First-principles data

Q: What does transition-state theory on optB88-vdW//r²SCAN+rVV10 give for the reaction Ru(EtCp)(NC4H4) → C11H12NRu* + H* (by C-H scission, on the surface's metal atoms; Ru(EtCp)(NC4H4) = (ethylcyclopentadienyl)(pyrrolyl)ruthenium) on TiN(100) (clean surface) (10 Pa gas pressure, 1.16 nm² cell) (remark: r2SCAN+rVV10 missed its lab check on sticking probabilities; a lower, reacted state exists; a structure isn't fully relaxed)?
A: The log k (base 10, k in s⁻¹) for the surface reaction from the adsorbed state at 250 °C is 4.4.

Task: estimate the transition-state theory on ωB97M-V//r²SCAN+rVV10 result for the reaction Ru(tmm)(CO)3 → Ru(tmm)(CO)2* + CO (Ru(tmm)(CO)3 = tricarbonyl(trimethylenemethane)ruthenium) at a full inhibitor layer of (dimethylamino)trimethylsilane (bound by SiMe3(NMe2) + H* → SiC3H9* + C2H7N; 2.5 per nm²), less one molecule per cell, on α-cristobalite SiO2(101) with 4.9 single silanols per nm² (1.63 nm² cell, gas at 10 Pa) (remark: not checked against measurements; with estimated vibrations).
Answer: log k (base 10, k in s⁻¹) for the surface reaction from the adsorbed state at 250 °C -3.2

Task: estimate the transition-state theory on HSE06-D3(BJ)//r²SCAN+rVV10 result for the reaction HfCl4 → HfCl3* + Cl* at a full inhibitor layer of imidazole (bound by imidazole + OH* → C3H3N2* + H2O; 3.3 per nm²) on amorphous HfO₂ with 6.7 OH/nm² (10 Pa gas pressure, 1.19 nm² cell) (remark: not checked against measurements; from a constrained structure, not a true saddle; one patch of a glass that a learned potential made; with estimated vibrations).
Answer: log k (base 10, k in s⁻¹) for the surface reaction from the adsorbed state at 250 °C 4.1

Q: What does transition-state theory on optB88-vdW//r²SCAN+rVV10 give for the reaction [C8H20NSi]* + Hf(NMe2)4 → NMe2* + [C8H20NSi]Hf(NMe2)3* (Hf(NMe2)4 = tetrakis(dimethylamido)hafnium) at a full inhibitor layer of (tert-butyl)(dimethylamino)dimethylsilane (bound by SiMe2(tBu)(NMe2) → SiC8H20N* + ½ H2; 2.0 per nm²) on bare W(110) slab (10 Pa gas pressure, 1.48 nm² cell) (remark: not checked against measurements; from a constrained structure, not a true saddle; with estimated vibrations)?
A: The log k (base 10, k in s⁻¹) for the surface reaction from the adsorbed state at 250 °C is -31.0.